Calculated properties

YPt2Sn (P21/m, #11); DFT (r2SCAN); Fermi-level density of states g(EF) in the presence of SOC: 0.37 per eV per atom
Ca2Pt6Ge (C2/m); DFT (r2SCAN); interband contribution to ε2 at 3 eV: 12; interband contribution to ε2 at 5 eV: 6.1